We ran PBEsol on MoIr2Co(100) surface (I4/mmm) (film thickness 3.8 Å) and found that its density of states within about 0.2 eV of the Fermi level is 1.328 states/eV per atom and its largest spin moment on one atom is 0.410 μB.